First-principles data

With MACE-MPA-0 (machine-learned potential), we obtain for BaSrZn2SiSn (space group P3m1) a bulk elastic modulus of 40 GPa. Calculations on Ca3GeN3 (space group R-3) with PBEsol yield a bulk elastic modulus of 81 GPa. With PBEsol, we obtain for Ta2Mo2CN (space group P-3m1) a bulk elastic modulus of 277 GPa. With HSE06, we obtain for NbW2Mo (space group Fm-3m) a bulk elastic modulus of 282 GPa. Calculations on Y2Ga2Se (space group R-3m, #166) with SevenNet-0 (machine-learned potential) yield a bulk elastic modulus of 66 GPa. With PBEsol, we obtain for Hf3ZrC2Sn2 (space group P3m1, #156) a bulk elastic modulus of 146 GPa. Calculations on HgAlGaTe2Se2 (space group P1, #1) with PET-OMAD-S (machine-learned potential) yield a bulk elastic modulus of 31 GPa. Calculations on Pd3NiGa4 (space group R3, #146) with PBEsol yield a bulk elastic modulus of 158 GPa. Calculations on InGaNAs (space group R3m, #160) with PBEsol yield a bulk elastic modulus of 85 GPa. Calculations on Ti10Ga6C (space group P-31m) with HSE06 yield a bulk elastic modulus of 137 GPa. Calculations on Ti3Fe2Al (space group P4/mmm, #123) with EAM (force field) (remark: doubtful: it relaxed to a cell whose proportions differ from the given one's by over 8%) yield a bulk elastic modulus of 85 GPa. With PBEsol, we obtain for Pd3PtCu2Al2 (space group Fmm2) a bulk elastic modulus of 190 GPa. Calculations on Mg2Cd2Zn4Te3Se5 (space group Pm, #6) with PET-OMat-S+D3(BJ) (machine-learned potential) yield a bulk elastic modulus of 49 GPa. Calculations on Ca4Pd2N (space group I4/mmm, #139) with PET-OMat-S (machine-learned potential) yield a bulk elastic modulus of 49 GPa. Calculations on Ti3MnPd4 (space group P4/mmm, #123) with r2SCAN yield a bulk elastic modulus of 175 GPa. With PBEsol, we obtain for Li4ZnN2 (space group R-3m, #166) a bulk elastic modulus of 69 GPa. With SevenNet-l3i5+D3(BJ) (machine-learned potential), we obtain for MgZn5STe3Se2 (space group Pm) a bulk elastic modulus of 56 GPa. With PET-MAD-S 1.6 (machine-learned potential), we obtain for Y6C2N (space group C2/m, #12) a bulk elastic modulus of 56 GPa. Calculations on ScFe6Ge4 (space group R-3m, #166) with PBEsol (remark: not the ground state) yield a bulk elastic modulus of 161 GPa. With PBEsol, we obtain for HfTiNbSn (space group P4mm, #99) a bulk elastic modulus of 128 GPa. Calculations on V2CrCo (space group P4/mmm, #123) with r2SCAN (remark: doubtful) yield a bulk elastic modulus of 179 GPa. Calculations on Ti5Si3O (space group P63/mcm) with MACE-MPA-0 (machine-learned potential) yield a bulk elastic modulus of 173 GPa. With MACE-MPA-0 (machine-learned potential), we obtain for W2Cu5Pt7Ni2 (space group I-42m) a bulk elastic modulus of 224 GPa. Calculations on Zn3Se2Te (space group F222) with PET-MAD-S 1.6 (machine-learned potential) yield a bulk elastic modulus of 55 GPa.